CuAl5 (P2/m, #10) by EAM (force field) → volume per atom 16 Å³ per atom